DFT results

With LAK on r²SCAN geometries, we obtain for an O atom (neighbours Ga at 1.84 Å (which has 4 O), Ga at 1.89 Å (3 O), Zn at 2.14 Å (4 O), Zn at 2.24 Å (5 O); 5.15 Å from the defect) at an O vacancy holding one H (charge 0; as H on metal; the missing O was bonded to 1 In and 3 Ga; nearest metals Ga at 1.8 Å, Ga at 2.0 Å, Ga at 2.4 Å, In at 2.5 Å and Ga at 3.3 Å) in amorphous 1:4:1 indium-gallium-zinc oxide (remark: a learned potential made the glass; this form is never the stable one in HSE06) a s-projected atomic spin population (PAW sphere) of 0.004 electrons and a l = 1 projected spin population in the atom's PAW augmentation sphere of 0.055 electrons.

Calculations on an O atom (neighbours Zn at 1.95 Å (which has 4 O), Zn at 2.01 Å (4 O), In at 2.23 Å (4 O), In at 2.30 Å (7 O); 2.72 Å from the defect) at an O vacancy (charge +1; the missing O was bonded to 1 In and 3 Zn; nearest metals In at 1.7 Å, Zn at 2.2 Å, Zn at 2.4 Å, Zn at 2.9 Å and Zn at 3.3 Å) in amorphous indium-zinc oxide (1:1 In:Zn) with DFT-r2SCAN (remark: a learned potential made the glass; it may ionize in a larger cell; this form is never the stable one in HSE06) yield a s-projected atomic spin population (PAW sphere) of 0.005 electrons and a l = 1 projected spin population in the atom's PAW augmentation sphere of 0.056 electrons.

Calculations on an O atom (neighbours In at 2.07 Å (which has 4 O), In at 2.26 Å (6 O), In at 2.30 Å (5 O), In at 2.33 Å (5 O); 2.94 Å from the defect) at an O vacancy (charge +1; the missing O was bonded to 3 In; nearest metals In at 2.1 Å, In at 2.4 Å, In at 3.2 Å, In at 3.3 Å and Ga at 3.5 Å) in amorphous 3:2:1 indium-gallium-zinc oxide with HSE06 on r²SCAN geometries (remark: a learned potential made the glass; it may ionize in a larger cell; this form is never the stable one in HSE06) yield a s-projected atomic spin population (PAW sphere) of 0.012 electrons and a l = 1 projected spin population in the atom's PAW augmentation sphere of 0.011 electrons.

With LAK on r²SCAN geometries, we obtain for an O atom (neighbours Zn at 1.86 Å (which has 3 O), Zn at 1.95 Å (4 O), In at 2.05 Å (5 O); 2.68 Å from the defect) at interstitial H (charge 0; as H on metal; nearest metals Zn at 1.6 Å, In at 2.1 Å, Zn at 3.2 Å, In at 3.5 Å and Ga at 3.6 Å) in low-density amorphous InGaZnO4 (4.75 g/cm³) (remark: a learned potential made the glass; the structure isn't a minimum in HSE06; this form is never the stable one in HSE06) a s-projected atomic spin population (PAW sphere) of 0.004 electrons and a l = 1 projected spin population in the atom's PAW augmentation sphere of 0.135 electrons.

With LAK on r²SCAN geometries, we obtain for a Ga atom (neighbours O at 1.84, 1.88 and 1.89 Å; nearest metal Ga at 3.17 Å; 1.64 Å from the defect) with the most spin in its sphere at an O vacancy (charge +1; the missing O was bonded to 3 Ga; nearest metals Ga at 1.6 Å, Ga at 2.3 Å, Ga at 2.5 Å, Ga at 2.9 Å and Ga at 3.3 Å) in amorphous gallium-zinc oxide (5:1 Ga:Zn) (remark: a learned potential made the glass; it may ionize in a larger cell; this form is never the stable one in HSE06) a s-projected atomic spin population (PAW sphere) of 0.155 electrons, a l = 1 projected spin population in the atom's PAW augmentation sphere of 0.118 electrons and a d-orbital spin population in the atom's PAW sphere of 0.000 electrons.

With LAK on r²SCAN geometries, we obtain for a Zn atom (neighbours O at 1.90, 1.94 and 2.11 Å; nearest metal Ga at 2.61 Å; 5.11 Å from the defect) at an O vacancy holding one H (charge 0; as H on metal; the missing O was bonded to 1 Ga and 2 Zn; nearest metals Zn at 1.4 Å, Zn at 2.0 Å, Ga at 2.6 Å, Ga at 3.2 Å and Zn at 3.5 Å) in amorphous gallium-zinc oxide (1:2 Ga:Zn) (remark: a learned potential made the glass; this form is never the stable one in HSE06) a s-projected atomic spin population (PAW sphere) of 0.052 electrons, a l = 1 projected spin population in the atom's PAW augmentation sphere of 0.061 electrons and a d-orbital spin population in the atom's PAW sphere of 0.015 electrons.

Calculations on a Ga atom (neighbours O at 1.81, 1.87, 1.88 and 1.88 Å; nearest metal Zn at 2.89 Å; 3.08 Å from the defect) at interstitial H (charge 0; as H on metal; nearest metals Zn at 1.9 Å, In at 2.2 Å, Ga at 2.2 Å, Ga at 3.1 Å and Ga at 3.3 Å) in amorphous 1:3:2 indium-gallium-zinc oxide with HSE06 on r²SCAN geometries (remark: a learned potential made the glass; the structure isn't a minimum in HSE06; this form is never the stable one in HSE06) yield a s-projected atomic spin population (PAW sphere) of -0.001 electrons, a l = 1 projected spin population in the atom's PAW augmentation sphere of -0.002 electrons and a d-orbital spin population in the atom's PAW sphere of 0.002 electrons.

Calculations on an In atom (neighbours O at 2.08, 2.10, 2.23, 2.30, 2.33 and 2.52 Å; nearest metal Zn at 3.13 Å; 3.67 Å from the defect) at an O vacancy (charge +1; the missing O was bonded to 2 In and 2 Zn; nearest metals In at 2.3 Å, In at 2.3 Å, Zn at 2.7 Å, Zn at 3.1 Å and In at 3.7 Å) in amorphous In-Ga-Zn oxide (In:Ga:Zn = 2:1:2) with DFT-r2SCAN (remark: a learned potential made the glass; it may ionize in a larger cell; this form is never the stable one in HSE06) yield a s-projected atomic spin population (PAW sphere) of 0.006 electrons, a l = 1 projected spin population in the atom's PAW augmentation sphere of 0.001 electrons and a d-orbital spin population in the atom's PAW sphere of 0.000 electrons.

With LAK on r²SCAN geometries, we obtain for a Ga atom (neighbours O at 1.82, 1.84, 1.85 and 1.85 Å; nearest metal Ga at 3.01 Å; 4.63 Å from the defect) at an O vacancy (charge +1; the missing O was bonded to 1 In and 2 Ga; nearest metals Ga at 1.9 Å, In at 2.2 Å, Ga at 2.4 Å, Ga at 3.4 Å and Ga at 3.7 Å) in amorphous indium-gallium oxide (1:5 In:Ga) (remark: a learned potential made the glass; this form is never the stable one in HSE06) a s-projected atomic spin population (PAW sphere) of 0.003 electrons, a l = 1 projected spin population in the atom's PAW augmentation sphere of 0.002 electrons and a d-orbital spin population in the atom's PAW sphere of 0.001 electrons.

With DFT-r2SCAN, we obtain for an O atom (neighbours Ga at 1.91 Å (which has 4 O), In at 2.18 Å (5 O), In at 2.27 Å (6 O), In at 2.42 Å (4 O); 3.4 Å from the defect) at an O vacancy (charge +1; the missing O was bonded to 1 In and 2 Ga; nearest metals In at 2.1 Å, Ga at 2.3 Å, Ga at 2.4 Å, In at 3.1 Å and Ga at 3.5 Å) in amorphous indium-gallium oxide (1:2 In:Ga) (remark: a learned potential made the glass; this form is never the stable one in HSE06) a s-projected atomic spin population (PAW sphere) of 0.008 electrons and a l = 1 projected spin population in the atom's PAW augmentation sphere of 0.051 electrons.

With LAK on r²SCAN geometries, we obtain for an O atom (neighbours Zn at 1.87 Å (which has 4 O), Zn at 1.93 Å (4 O), Zn at 1.97 Å (4 O); 3.6 Å from the defect) at interstitial H (charge 0; as H on metal; nearest metals Zn at 1.7 Å, Zn at 1.7 Å, Ga at 2.9 Å, Zn at 3.0 Å and Zn at 3.1 Å) in amorphous gallium-zinc oxide (1:5 Ga:Zn) (remark: a learned potential made the glass; the structure isn't a minimum in HSE06; this form is never the stable one in HSE06) a s-projected atomic spin population (PAW sphere) of 0.002 electrons and a l = 1 projected spin population in the atom's PAW augmentation sphere of 0.084 electrons.

With HSE06 on r²SCAN geometries, we obtain for an In atom (neighbours O at 2.08, 2.13, 2.15, 2.17 and 2.32 Å; nearest metal Ga at 3.02 Å; 3.09 Å from the defect) at an O vacancy (charge +1; the missing O was bonded to 2 In and 2 Zn; nearest metals In at 1.7 Å, Zn at 2.0 Å, Zn at 2.3 Å, Ga at 3.0 Å and In at 3.1 Å) in amorphous In-Ga-Zn oxide (In:Ga:Zn = 1:1:4) (remark: a learned potential made the glass; this form is never the stable one in HSE06) a s-projected atomic spin population (PAW sphere) of 0.002 electrons, a l = 1 projected spin population in the atom's PAW augmentation sphere of -0.001 electrons and a d-orbital spin population in the atom's PAW sphere of 0.000 electrons.